Computed values

crystal & space group & case & experiment & theory & remark & result \\
\hline
tetragonal HfTaN2 (hafnium tantalum nitride) & I41/amd & - & - & DFT-HSE06 & - & density of states within about 0.2 eV of the Fermi level 0.326 states/eV per atom \\
MnCo2Al & Fm-3m & - & - & r2SCAN+SOC & doubtful: the average over energy may be far from the value at the Fermi level itself, and can even change the other way & density of states within about 0.2 eV of the Fermi level 0.568 states/eV per atom \\
TaCu & Pnma & on the lattice of TaIr & - & r2SCAN+SOC & doubtful: it relaxed to a cell whose proportions differ from the given one's by over 8% & density of states within about 0.2 eV of the Fermi level 0.624 states/eV per atom \\
orthorhombic Ti-Mo-Sn compound Ti2MoSn & Ama2 & - & - & DFT-r2SCAN & - & density of states within about 0.2 eV of the Fermi level 1.247 states/eV per atom \\
Ir3Pt & P4/mmm & - & - & DFT-r2SCAN & - & density of states within about 0.2 eV of the Fermi level 0.989 states/eV per atom; mean Fermi velocity 5.227 10⁵ m/s; Drude plasma energy (mean over directions) 8.033 eV; Drude plasma energy (in the basal plane) 8.413 eV; Drude plasma energy (along c) 7.211 eV; resistivity times mean free path, ρλ (mean over directions) 4.799 10⁻¹⁶ Ω m² \\
MoCuNi2 & Pmm2 & - & - & DFT-HSE06 & - & density of states within about 0.2 eV of the Fermi level 0.602 states/eV per atom; mean Fermi velocity 3.965 10⁵ m/s \\
D03-ordered Fe3Al & - & (111) biaxial strain, ε = +1.2% & unstrained Fe3Al (D03, Fm-3m): ordered moment = 1.46 μB (for Fe, 298 K, A site, neutron diffraction) & DFT (LDA) & - & density of states within about 0.2 eV of the Fermi level 0.984 states/eV per atom; mean Fermi velocity 2.349 10⁵ m/s; spin polarisation near the Fermi level -53.86 %; largest spin moment on one atom 2.441 μB \\
Sn5Ge2Si3 & Imm2 & -2.4% biaxial strain in the (100) plane, other dimensions held & - & DFT-r2SCAN & - & density of states within about 0.2 eV of the Fermi level 0.082 states/eV per atom; energy relative to the unstrained cell 14.68 meV/atom; mean in-plane stress, positive in tension -3.731 GPa \\
orthorhombic LiPr2Se3H & Immm & - & - & PBEsol+SOC & - & density of states within about 0.2 eV of the Fermi level 2.351 states/eV per atom; largest spin moment on one atom 1.911 μB; largest orbital moment on one atom, in size 1.727 μB \\
trigonal In2GaNSb2 & P3m1 & (11-20) biaxial strain, ε = +3% & - & DFT (LDA) & - & density of states within about 0.2 eV of the Fermi level 0.252 states/eV per atom; energy relative to the unstrained cell 13.62 meV/atom; mean in-plane stress, positive in tension 2.671 GPa \\
Ti2H & C2/m & - & - & DFT-PBEsol & doubtful: it relaxed to a cell whose proportions differ from the given one's by over 8% & density of states within about 0.2 eV of the Fermi level 1.109 states/eV per atom; mean Fermi velocity 3.282 10⁵ m/s; Drude plasma energy (mean over directions) 5.575 eV; Drude plasma energy (in the basal plane) 5.544 eV; Drude plasma energy (along c) 5.636 eV; resistivity times mean free path, ρλ (mean over directions) 5.685 10⁻¹⁶ Ω m² \\
Zr2S & P63/mmc & - & - & HSEsol & - & density of states within about 0.2 eV of the Fermi level 0.301 states/eV per atom \\
BaAgAl2 & R-3m & - & - & MS2 & - & density of states within about 0.2 eV of the Fermi level 0.779 states/eV per atom; mean Fermi velocity 4.249 10⁵ m/s \\
hexagonal TiS (titanium sulfide) & P-62m & - & - & DFT-PBEsol & - & density of states within about 0.2 eV of the Fermi level 0.584 states/eV per atom \\
tetragonal Ba2SrInN (barium strontium indium nitride) & P4/mmm & - & - & DFT-HSE06 & - & density of states within about 0.2 eV of the Fermi level 0.899 states/eV per atom \\
hexagonal MoN (molybdenum nitride) & P63/mmc & external pressure of 3 GPa & - & vdW-DF-C09 & - & density of states within about 0.2 eV of the Fermi level 0.385 states/eV per atom \\
orthorhombic W-Mo-Rh-Pt compound WMoRhPt & Pmmm & - & - & vdW-DF-cx & - & density of states within about 0.2 eV of the Fermi level 0.705 states/eV per atom; mean Fermi velocity 4.533 10⁵ m/s \\
orthorhombic Mo2Sn3Sb (molybdenum tin antimonide) & Fmm2 & - & - & PBEsol+SOC & - & density of states within about 0.2 eV of the Fermi level 0.519 states/eV per atom \\
ε-Ti2N & P42/mnm & +1.5% uniaxial strain along [110], other dimensions held & - & DFT-HSE06 & - & density of states within about 0.2 eV of the Fermi level 0.354 states/eV per atom; energy relative to the unstrained cell 3.586 meV/atom; uniaxial stress, positive in tension 6.210 GPa \\
rhombohedral In3Ga2N4As & R3m & +2.25% strain applied along the [0001] axis & - & DFT-PBEsol & - & density of states within about 0.2 eV of the Fermi level 0.043 states/eV per atom; energy relative to the unstrained cell 4.972 meV/atom; uniaxial stress, positive in tension 4.469 GPa \\
rhombohedral Ga4NP2Sb & R3m & lattice parameters set to Ga4NP2As values & - & DFT-HSE06 & - & density of states within about 0.2 eV of the Fermi level 0.071 states/eV per atom \\
TiTaInC & P63mc & on the lattice of TiVInC & - & TM & - & density of states within about 0.2 eV of the Fermi level 0.284 states/eV per atom \\
RuB & P-6m2 & +3.6% biaxial strain in the (11-20) plane & - & rev-vdW-DF2 & - & density of states within about 0.2 eV of the Fermi level 0.303 states/eV per atom; mean Fermi velocity 6.084 10⁵ m/s; energy relative to the unstrained cell 52.64 meV/atom; mean in-plane stress, positive in tension 21.79 GPa \\
cubic Mn-Co-Ga compound Mn2CoGa & F-43m & - & - & DFT-HSE06 & - & density of states within about 0.2 eV of the Fermi level 0.535 states/eV per atom; spin polarisation near the Fermi level -55.90 %; largest spin moment on one atom 4.237 μB \\
MgFePt2 & P4/mmm & - & - & DFT-HSE06 & - & density of states within about 0.2 eV of the Fermi level 0.232 states/eV per atom; spin polarisation near the Fermi level -27.32 %; largest spin moment on one atom 3.699 μB \\
CaCuP & P63/mmc & - & - & AM05 & - & density of states within about 0.2 eV of the Fermi level 0.139 states/eV per atom \\
WOBr2I2 & C2/m & - & - & r2SCAN+rVV10 & - & density of states within about 0.2 eV of the Fermi level 0.090 states/eV per atom \\
tetragonal Mg-Y-Cu compound MgY2Cu & P4/mmm & - & - & HISS & - & density of states within about 0.2 eV of the Fermi level 0.490 states/eV per atom; mean Fermi velocity 5.211 10⁵ m/s \\
gamma′-TiCo3 & - & (111) biaxial strain, ε = -3.6% & - & r2SCAN+SOC & doubtful & density of states within about 0.2 eV of the Fermi level 0.811 states/eV per atom; largest spin moment on one atom 1.211 μB; largest orbital moment on one atom, in size 0.048 μB \\
trigonal Zr6C2O & P-31m & - & - & HSE12s & - & density of states within about 0.2 eV of the Fermi level 0.755 states/eV per atom \\
tetragonal Zn2BC2 & I4/mmm & - & - & DFT-HSE06 & - & density of states within about 0.2 eV of the Fermi level 0.119 states/eV per atom; shear modulus (Hill average) 31.15 GPa; Young's modulus (Hill average) 86.74 GPa; elastic constant C11 192.9 GPa; elastic constant C12 111.5 GPa; elastic constant C13 51.71 GPa \\
orthorhombic Mg-Ir compound MgIr3 & Imm2 & external pressure of 6 GPa & - & DFT-r2SCAN & - & density of states within about 0.2 eV of the Fermi level 0.428 states/eV per atom; mean Fermi velocity 6.004 10⁵ m/s \\